[HSE06] a Si vacancy near the interface of SiO2 on Si(001) (model 3), 3.4 Å into the Si from interface 1, at a site bonded to 4 Si (remark: one site in one model; shallow levels aren't counted; a nearby site is lower; a lower state of another sort isn't counted; includes a wider rearrangement of the stack): stable charge state q for E_F = E_V (Si) = 0.00 e, stable charge state at the Si CBM = -1 e